Computed values

- fcc Al Σ9 (221)[1-10] symmetrical tilt grain boundary with Ga impurity, most energetically favourable site, 1 impurity atom per 0.96 nm²: r2SCAN shortest Ga-Al distance from the solute 2.65 Å, Voronoi volume of the Ga solute 16.9 Å³